amorphous In-Zn oxide (In:Zn = 2:1), 10 non-hydroxyl O atoms (those within 4 Å of the defect) at interstitial H (charge +1; as a hydroxyl; nearest metals In at 2.6 Å, In at 2.6 Å, In at 2.7 Å, Zn at 2.8 Å and Zn at 2.9 Å)
functional: DFT (r2SCAN)
remark: not checked against measurements; a learned potential made the glass; without the cell's charged background, about 0.2 eV higher per unit of positive charge
mean initial-state O 1s binding-energy shift (relative to the same atoms without the defect): 0.08 eV

aqueous cleavage of the Ge-O bond of Ge(GeH3)3-OH (a cluster model of germanium) by F⁻, with 3 extra explicit water molecules and 1 M etchant, via an associative route other than the lowest route identified
functional: r2SCAN-D4/SMD//B3LYP-D4
remark: this method missed its lab check; rough, as a constrained structure stands in for a saddle
Gibbs energy barrier at 25 °C (largest rise from the reactants or any minimum reached first): 79.6 kJ/mol

CoSi₂ [Fm3̄m], decohesion at a (111) layer of tin atoms substituting for silicon, fluorite-type structure, 2.05 Sn per nm² (1 per 4 primitive surface cells), charge-neutral cell, cleaved between atomic planes 1.53 Å apart, Si-terminated on both sides
functional: DFT (r2SCAN)
remark: not checked against measurements
change in the rigid work of separation per Sn atom (from the pure crystal's): -1.27 eV
peak traction (in rigid separation): 26.6 GPa
relative change in the peak traction (from the pure crystal's): -13.4 %

Ga dangling bond (backed by three N) with added SH near the interface of Al2SiO5 on GaN(0001), distance from interface 1 0.8 Å, within GaN, (0001) Ga-face in contact with Al₂SiO₅
functional: HISS
remark: one site in one model; a lower structure may be missing; the passivant also bonds to other atoms; a nearby site is lower; a lower state of another sort isn't counted; includes a wider rearrangement of the stack; its depth differs with its charge; the same calculation in HSE06 missed its lab check
transition level above valence band of GaN (+2/0): 2.42 eV